Calculated properties

Calculations on BaSrI2Br2 (space group Pmn2_1, orthorhombic) with rev-vdW-DF2 (remark: doubtful: it includes the strain energy of another functional's geometry) yield a ΔH_mix relative to BaIBr (Pnma) and SrIBr (Pnma) of 5.315 meV atom⁻¹. Calculations on Ba3SrI4Br4 (space group Pm) with r²SCAN+D3(BJ) (remark: doubtful: it includes the strain energy of another functional's geometry) yield a ΔH_mix relative to BaIBr (Pnma) and SrIBr (Pnma) of 3.694 meV atom⁻¹.